Simulation summary

## dissociation of adsorbed HCN into adsorbed CH and N on Cu(111)
optB88-vdW//rev-vdW-DF2 results
remark: not checked against measurements
reaction energy E_rxn, non-interacting separate adsorbates: 1.82 eV

## dissociation of adsorbed CCHCH(C)O into adsorbed CCHCHC and O on Ir(211)
r2SCAN+rVV10//rev-vdW-DF2 results
remark: not checked against measurements
reaction energy E_rxn, non-interacting separate adsorbates: -1.00 eV

## the reaction Mo(CH3NCH2)(N(CH3)2)* → Mo(N(CH3)2)* + CH3NCH2* on Mo(111)
rev-vdW-DF2 results
remark: this method puts whole depositions too far uphill
reaction energy E_rxn, non-interacting separate adsorbates: -0.05 eV

## transfer of one H atom from SiH2N(C(CH3)(NCH(CH3)2))(CH(CH3)2)* to the Si-terminated NiSi2(111) surface, leaving SiHN(C(CH3)(NCH(CH3)2))(CH(CH3)2)*
rev-vdW-DF2 results
remark: not checked against measurements
reaction energy E_rxn, non-interacting separate adsorbates: 0.03 eV

## amorphous SiO2 with 4.1 OH per nm², reaction [C7H17NO2Si]H* + MoCl5 → [C7H17NO2Si]MoCl4* + HCl at a full inhibitor layer of (3-aminopropyl)triethoxysilane (bound by APTES + H* → SiC7H18NO2* + C2H6O; 1.4 per nm²), 1.45 nm² cell
rev-vdW-DF2//r2SCAN+rVV10 results
remark: not checked against measurements; one patch of a glass that a learned potential made; the separated products may be too high; the slab has a lower form
E(separated products) − E(separated reactants): -0.28 eV

## hydroxylated wurtzite ZnO(0001), with 5.6 bridging OH per nm², reaction O-H* + SiMe3(NMe2) → O-SiMe3* + HNMe2 (first ligand exchange), 1.08 nm² cell
r2SCAN+rVV10 results
remark: not checked against measurements; the polar slab has an unscreened field
E(separated products) − E(separated reactants): -1.03 eV
energy of reaction from isolated reactants to adsorbed products, before any product desorbs: -1.46 eV
desorption energy E_des (gaseous product): 0.43 eV

## H2* + Cl* → HCl* + H* on the Ni-terminated δ-Ni2Si(100) surface (b < a < c)
r2SCAN+rVV10//rev-vdW-DF2 results
remark: not checked against measurements
reaction energy E_rxn, non-interacting separate adsorbates: 1.20 eV

## H transfer to the surface, BHOC(CH3)(CHC(CH3)(O))* → BOC(CH3)(CHC(CH3)(O))* + H*, on Rh(111)
RPBE//rev-vdW-DF2 results
remark: not checked against measurements
reaction energy E_rxn, non-interacting separate adsorbates: -0.19 eV

## elementary step SiN(CH3)2* + H* → HN(CH3)2* + Si* on TaSi2(10-12) with Si termination
optB88-vdW//rev-vdW-DF2 results
remark: not checked against measurements
reaction energy E_rxn, non-interacting separate adsorbates: 0.16 eV

## Al–I scission in adsorbed Al(N(CH3)2)2I yielding surface-bound Al(N(CH3)2)2 and I fragments on Al-terminated γ-TiAl(110)
rev-vdW-DF2 results
remark: this method puts whole depositions too far uphill
reaction energy E_rxn, non-interacting separate adsorbates: 0.16 eV

## CH3CH2C(O)CCHCHCH* + O* → CH3CH2C(O)CCHCHC* + OH* on Co(0001)
rev-vdW-DF2 results
remark: not checked against measurements
reaction energy E_rxn, non-interacting separate adsorbates: 0.21 eV

## the reaction MoO2Cl2* → MoO2Cl* + Cl* on Si-terminated tetragonal MoSi2(112) precovered with 12.1 O per nm², 1.24 nm² cell
RPBE//rev-vdW-DF2 results
remark: this method puts whole depositions too far uphill; the surface itself rearranges; an adsorbed state may be short-lived; it may split as it lands; the layer rearranges into a higher form than its reference, and a lower one may exist; the layer has a lower arrangement that the search missed; may include a further rebuilding of the surface
reaction energy E_rxn, non-interacting separate adsorbates: 1.36 eV

## the reaction SiF2I* → SiFI* + F* on Si-terminated ZrSi2(021) (axes c < a < b)
rev-vdW-DF2 results
remark: not checked against measurements
reaction energy E_rxn, non-interacting separate adsorbates: -0.18 eV

## hydroxylated α-Al2O3(0001), with 15.3 bridging OH per nm², reaction O-H* + O-Zr(NMe2)3* → (O)2Zr(NMe2)2* + HNMe2 (later ligand exchange; following O-H* + Zr(NMe2)4 → O-Zr(NMe2)3* + HNMe2; the grafted Zr is bonded to one O and two OH of the surface), 1.37 nm² cell
r2SCAN+rVV10 results
remark: not checked against measurements
ΔE_rxn (separated products): 0.76 eV
reaction energy including product desorption, at the best site found: 0.25 eV
pre-desorption reaction energy (to adsorbed products): -0.10 eV
desorption energy E_des (gaseous product): 0.86 eV

## otherwise clean Si0.5Ge0.5(001)-(2×1) strained to the Si lattice constant (−2.0%), reaction GeH2* → GeH* + H* (decomposition of an adsorbed fragment; the group's H moves to a surface Ge atom that is bonded to its site) bridging neighbouring atoms of two dimers in one row (Si and Si), periodic surface cell, 2.36 nm²
r2SCAN+rVV10 results
remark: not checked against measurements; one random arrangement of the alloy
energy of reaction to the product, lowest-energy site found: -0.44 eV

## dissociation of adsorbed SiH2 into adsorbed SiH and H on Ru(10-11)
r2SCAN+rVV10//rev-vdW-DF2 results
remark: not checked against measurements
reaction energy E_rxn, non-interacting separate adsorbates: -0.93 eV